## Na3CoO2 (No. 136)
hybrid DFT (HSE06) results
ΔHf: -1.27 eV atom⁻¹

## Cu3Nb2O8 (No. 2)
DFT (r2SCAN) results
remark: not the ground state
net magnetization: 0.23 μ_B/atom

## Cs2TiF4Cl2 (0 1 0) surface (No. 12), film 6.9 angstroms in thickness
DFT (r2SCAN) results
IP: 7.33 eV

## HgSe (Pmmn), (100) surface, 10.8 Å film
TASK results
computed Eg^dir: 1.138 eV
experiment: bulk HgSe (F-43m): band gap 0.0 eV (zero-gap material)